With transition-state theory on HSE06-D3(BJ)//r²SCAN+rVV10, we obtain for the reaction [C5HF6O2]* + Mo(CO)6 → [C5HF6O2]Mo(CO)5* + CO at a full inhibitor layer of hexafluoroacetylacetone (enol) (bound by Hhfac + OH* → C5HO2F6* + H2O; 2.7 per nm²), less one molecule per cell, on a-Al₂O₃ (7.2 OH/nm²) (supercell area 1.11 nm², p_gas = 10 Pa) (remark: not checked against measurements; one patch of a glass that a learned potential made; the slab has a lower form; with estimated vibrations) a Arrhenius activation energy of the reaction from the adsorbed state (250 °C) of 1.86 eV, a log10 of the rate constant of the reaction from the adsorbed state in s⁻¹ (250 °C) of -5.7, a log10 of the reverse rate constant in s⁻¹ (250 °C) of 11.5 and a log10 of the reaction probability per collision (250 °C) of -19.4.

Calculations on the gas-phase dissociation SnCl4(OMe2)⁺ (in loosely held pieces) → SnCl3(OMe2)⁺ + Cl with ωB97M-V//ωB97X-D3(BJ) (remark: not checked against measurements) yield a dissociation energy at 0 K of 0.58 eV.

Calculations on gaseous PhCN (name: benzonitrile) with ωB97M-V//ωB97X-D3(BJ) yield a change in the cation's energy on relaxing from the neutral's geometry of -0.13 eV.

Calculations on adsorbed CCCC on Ir(211) with optB88-vdW//rev-vdW-DF2 (remark: the same calculation in rev-vdW-DF2 missed its lab check) yield a formation energy (against CH4(g) and H2(g)) of 6.24 eV.

Calculations on one H2 molecule in hydrogenated amorphous SiCN with 21 atomic percent hydrogen (simulated as Si₄₆N₃₂C₂₆H₂₈) (transition structure at the bottleneck site of one cell, centred 1.55 Å from the nearest atom of the original gas-free glass, encircled by 9 Si, 4 C and 5 N ring atoms, nearest contact hydrogen to hydrogen at 1.71 Å) with r²SCAN+rVV10 (remark: the glass is a bond-switching model; for the intact gas, which may also react with the glass) yield a harmonic wavenumber of the guest with the glass held still (highest mode) of 4450 cm-1, a harmonic wavenumber of the guest with the glass held still (2nd highest mode) of 790 cm-1, a harmonic wavenumber of the guest with the glass held still (3rd highest mode) of 660 cm-1, a harmonic wavenumber of the guest with the glass held still (4th highest mode) of 460 cm-1 and a harmonic wavenumber of the guest with the glass held still (5th highest mode) of 380 cm-1.

Calculations on an ordered monolayer of the phosphonic acid C6H7O3P (R-PO(OH)2 → RPO3H* + H*, R = phenyl, H* on a surface anion) on clean Cu₂O(111) (coverage 4.84 molecules nm⁻², 3 per surface cell) with optB88-vdW on rev-vdW-DF2 geometries (remark: not checked against measurements; a non-stoichiometric surface may be more stable; not every molecule is bonded to the surface; protons moved, so the layer isn't quite the equation's product; includes a rearrangement of the surface) yield a reaction energy per molecule (from the uncoated surface and the gas, negative if favourable) of -2.47 eV.

With r²SCAN+rVV10, we obtain for the reaction [C2H5O]* + Ru(EtCp)2 → EtCp* + [C2H5O]Ru(EtCp) (Ru(EtCp)2 = bis(ethylcyclopentadienyl)ruthenium) at a full inhibitor layer of ethanol (bound by EtOH → C2H5O* + ½ H2; 5.9 per nm²), less one molecule per cell, on bare Mo(110) slab (lateral cell area: 1.54 nm²) (remark: not checked against measurements; a lower path may exist; from a constrained structure, not a true saddle; the reference layer relaxed to a lower form) a transition-state energy (relative to the separated reactants) of 3.75 eV and an activation barrier (from the adsorbed state) of 4.47 eV.

Calculations on an O atom (neighbours Ga at 1.89 Å (which has 4 O), Ga at 1.94 Å (4 O), Zn at 2.05 Å (4 O), Zn at 2.12 Å (4 O); 1.91 Å from the defect) at an O vacancy (charge +1; the missing O was bonded to 1 In, 1 Ga and 1 Zn; nearest metals Ga at 1.6 Å, Zn at 1.8 Å, In at 2.0 Å, Zn at 3.4 Å and In at 3.4 Å) in amorphous InGaZnO₄ cooled from the melt at 3 K/ps with HSE06 on r²SCAN geometries (remark: a learned potential made the glass; this form is never the stable one in HSE06) yield a net s spin on the atom (in its PAW sphere) of 0.013 electrons and a net p spin on the atom (in its PAW sphere) of 0.054 electrons.

With PBEsol ΔSCF on r²SCAN+rVV10 geometries, we obtain for a B atom (bonded to 3 F, and to O of the surface) of intact adsorbed BF3 on α-cristobalite SiO2(101) with 2.4 OSiMe3 and 2.4 OH per nm² (coverage 0.61 per nm²) (remark: its lab check passed, but had no case like this; one of several forms of this termination) a core-level B 1s binding energy (from the vacuum level of the adsorbate-free surface, calibrated to one measured line) of 199.82 eV.

With a collision-limit estimate on PBE0-D3(BJ), we obtain for the gas-phase reaction RuCpMe(CO)2 → RuCp(CO)2 + Me (remark: not checked against measurements) a log10 of an upper bound on the high-pressure rate constant in s⁻¹ (200 °C) of -6.2, a log10 of an upper bound on the high-pressure rate constant in s⁻¹ (300 °C) of -1.9 and a log10 of an upper bound on the high-pressure rate constant in s⁻¹ (400 °C) of 1.1.

Calculations on 2H-WSe2 (P63/mmc) with Nb on 3.12% of the W sites (5.0×10²⁰ cm⁻³) (bulk layered crystal, periodic array of neutral dopants, at the undoped r2SCAN+rVV10 lattice, no spin-orbit coupling) with LAK on r²SCAN+rVV10 geometries (remark: the same calculation in HSE06 missed its lab check) yield a calculated change in the band gap on doping (between the host-like band edges) of -0.034 eV.

With LAK on r²SCAN geometries, we obtain for an O atom (bonded to 4 In; 3.25 Å from the defect) at an O vacancy holding one H (charge -1; as H on metal; the missing O was bonded to 2 In, 1 Ga and 1 Zn; nearest metals Ga at 2.1 Å, In at 2.1 Å, Zn at 2.4 Å, In at 2.5 Å and In at 3.6 Å) in amorphous oxide with a metal composition of In:Ga:Zn = 3:2:1 (remark: such values missed their lab check; a learned potential made the glass; metals trap two of the electrons, and in HSE06 such forms are almost never as stable as charge +1; includes a lasting rearrangement of the glass) a quadrupole coupling C_Q of ¹⁷O of 2.23 MHz.

With r²SCAN+rVV10, we obtain for wurtzite-type GaN ((0001) thin film, in-plane biaxial strain -2%, homogeneous ferroelectric switching along the path through the planar h-BN-like configuration) (remark: this method missed its lab check; real films switch at far lower fields) an intrinsic coercive field from the path's steepest slope (forward) of 55.0 MV/cm and an intrinsic coercive field from the path's steepest slope (backward) of 55.0 MV/cm.

With harmonic transition-state theory on RPBE//rev-vdW-DF2, we obtain for surface decomposition of SiBrI₂* to SiBrI* + I* on the Si termination of Mo₃Si(110) a log10 of the forward rate constant in s⁻¹ (200 °C) of 10.6, a log10 of the forward rate constant in s⁻¹ (300 °C) of 10.9, a log10 of the forward rate constant in s⁻¹ (400 °C) of 11.2 and a log10 of the backward rate constant in s⁻¹ (300 °C, per site at unit coverages) of 10.8.

Calculations on the O-site N dopant in amorphous InGaZnO (In/Ga/Zn = 5/1/3) (at an O site originally bonded to In at 2.07 Å, Zn at 2.15 Å, In at 2.23 Å, In at 2.34 Å, Fermi level at the conduction band minimum, against ½N2 and ½O2) with HSE06 (relaxed in HSE06) (remark: a learned potential made the glass; not checked against measurements, and a related check on crystals missed; one site in one model; may include the glass's own relaxation) yield a formation energy (charge +1) of 5.20 eV, a formation energy (charge 0) of 4.47 eV and a formation energy (charge -1) of 4.29 eV.

Calculations on an isolated system of one neutral silicon atom and one neutral palladium atom (lowest-energy state found, with respect to the isolated atoms) with scalar-relativistic CCSD(T) (remark: not checked against measurements) yield an interaction energy (2 Å apart) of -3.210 eV.

With r2SCAN meta-GGA, we obtain for O trapped at a vacancy of Si in RhSi in Pnma (O next to 2 Si and 1 Rh, including the vacancy's formation, O taken from H2O with release of H2, removed Si referred to the pure element) (remark: not checked against measurements) a solution energy (without zero-point energy) of 4.01 eV and a solution energy (with zero-point energy) of 3.77 eV.

With r²SCAN with HSE06 band edges, we obtain for a Mo interstitial defect (Moᵢ) in beta-silicon carbide (growth conditions chosen to minimise the dopant's formation energy, Mo chemical potential -0.3 eV referenced to the element) (remark: a lower state may be missing; not checked against measurements) a formation energy with Fermi level at valence band top (charge +2) of 7.06 eV, a formation energy with Fermi level at valence band top (charge +1) of 8.09 eV, a formation energy with Fermi level at valence band top (charge 0) of 9.80 eV and a formation energy with Fermi level in mid gap of 9.20 eV.

With r²SCAN+rVV10, we obtain for the reaction Hf-O + H2O → Hf-OH + H-O of one molecule with one Hf-O bond in amorphous-phase HfAl₂O₅ (at one 3.89 Å bond picked for a low transition state and for a low product, with the attacked Hf bonded to 6 O, and the leaving O to 1 Al and 2 Hf at angles of 64°, 67° and 134° to the bond) (remark: this method missed its lab check on reaction energies; a learned potential made the glass; other bonds change too; the search is unsure in glasses with a metal; the molecule falls apart with next to no barrier; the attacked bond doesn't fully break; counted from a lower form of the glass) a free energy of reaction (each gas at 1 bar, 25 °C) of -0.92 eV, a free energy of reaction (each gas at 1 bar, 400 °C) of -0.26 eV and a free energy of reaction (each gas at 1 bar, 900 °C) of 0.57 eV.

Calculations on a C atom (bonded to 3 H and C) of intact adsorbed BuSH on a-HfO₂ (6.7 OH/nm²) (0.84 nm⁻² coverage) with PBEsol ΔSCF on r²SCAN+rVV10 geometries (remark: not checked against measurements; one small patch, and a learned potential made the glass) yield a core-level C 1s binding-energy shift (relative to C bonded to 3 H and C in gaseous BuSH) of -1.05 eV.

Calculations on the aqueous cleavage of the Si-O bond of Si(CH(CH3)2)(OH)2-OSiH3 (a cluster model of a low-k film or a silane's monolayer) by HF with H3O⁺ (3 additional explicit water molecules, 1 M preassociated etchant, associative pathway) with ωB97M-V/SMD//B3LYP-D4 (remark: this method missed its lab check) yield an electronic energy of the reactant complex relative to the separated reactants of -42.8 kJ/mol, an electronic energy of the first transition state relative to the separated reactants (Si-F forms and 2 H transfers) of -0.8 kJ/mol, an electronic energy of the first intermediate relative to the separated reactants (adduct) of -53.7 kJ/mol, an electronic energy of the second transition state relative to the separated reactants (H transfer) of -15.7 kJ/mol, an electronic energy of the second intermediate relative to the separated reactants (adduct) of -26.4 kJ/mol and an electronic energy of the third transition state relative to the separated reactants (H transfer) of -24.7 kJ/mol.

With r²SCAN-D4//ωB97X-D3(BJ), we obtain for gaseous W(CO)(NH3) (name: ammine(carbonyl)tungsten) (remark: not checked against measurements) a vertical ionization energy of 5.56 eV, an adiabatic ionization energy of 5.58 eV, a vertical electron affinity of 0.70 eV and an adiabatic electron affinity of 0.91 eV.

With r2SCAN meta-GGA, we obtain for a Ga atom (bonded to 4 O; to 5 O without the defect; 2.49 Å from the defect) at an O vacancy (charge 0; the missing O was bonded to 1 In, 2 Ga and 1 Zn; nearest metals Ga at 1.6 Å, In at 1.7 Å, Ga at 2.5 Å, Zn at 2.6 Å and In at 3.8 Å) in amorphous oxide with a metal composition of In:Ga:Zn = 1:2:1 (remark: such values missed their lab check; a learned potential made the glass) a quadrupole coupling C_Q of ⁷¹Ga of -23.1 MHz and a field-gradient asymmetry η of 0.33.

With r²SCAN+rVV10, we obtain for a pseudomorphic monolayer of Ir on Ru(0001) (remark: the added element's arrangement is assumed) a d-band centre of top-layer Ir relative to the Fermi level of -2.33 eV.